Within MACE-MPA-0 (machine-learned potential), BaCaTiZrO6 [F-43m] is found to have a ΔH_f of -3.25 eV/atom.

AgCu5Pb2 [Amm2] was studied in DFT-PBE, where its ΔH_f equals 0.18 eV/atom.

Within DFT-r2SCAN, AlIn4P5 [R3m] is found to have a ΔH_f of -0.42 eV/atom.

In experiments on YP (NaCl type, Fm-3m), the formation enthalpy is -73.7 kcal/mol. Within DFT-PBE, YP [P6_3/mmc] is found to have a ΔH_f of -1.47 eV/atom.

Within DFT-PBE, NbFeCa2O6 [P4/mmm] is found to have a ΔH_f of -2.48 eV/atom.

SnSi2Ge3 [I-4m2] was studied in DFT-PBEsol, where its ΔH_f equals 0.06 eV/atom.

Within DFT (LDA), Ti2Ru2AsP [P-6] is found to have a ΔH_f of -0.91 eV/atom.

Within DFT-PBE, NbMoCo6 [P-6m2] is found to have a ΔH_f of -0.13 eV/atom.